DFT results

We ran r2SCAN on monoclinic Rb2CO3 (rubidium carbonate) (P21/c) and found that its mean on site force constant (Rb) is 42 N/m, its mean on site force constant (C) is 853 N/m and its mean on site force constant (O) is 351 N/m. When Sr2ZnBiSb (Cmc21) is calculated with r2SCAN+rVV10, the mean on site force constant (Sr) is 65 N/m, the mean on site force constant (Zn) is 54 N/m, the mean on site force constant (Bi) is 81 N/m and the mean on site force constant (Sb) is 89 N/m. When CdPt3O6 (Cmmm) is calculated with r2SCAN, the mean on site force constant (Cd) is 144 N/m, the mean on site force constant (Pt) is 567 N/m and the mean on site force constant (O) is 274 N/m. When monazite-type calcium selenate (P21/c) is calculated with r2SCAN, the mean on site force constant (Ca) is 91 N/m, the mean on site force constant (Se) is 966 N/m and the mean on site force constant (O) is 269 N/m.